First-principles data

Within DFT-r2SCAN, the CaNi12B6(10-11) surface [R-3m, #166] (terminated by Ca over 2 Ni) is found to have a work function of 3.3 eV. Within DFT-r2SCAN, the Co5Ni4(100) surface [I4/mmm, #139] (terminated by Co2Ni over CoNi2) is found to have a work function of 4.4 eV.